Compound; Space group; Case; Method; Lattice constant a [Å]; Lattice parameter c [Å]; Average bond length at the dopant site (6 nearest neighbors) [Å]; Relative change in mean atomic volume [%]
BaSrBiSbO6; R3; Pb incorporated on the Bi sublattice, site fraction 1/4; r2SCAN; 6.046; 14.46; 2.327; -0.203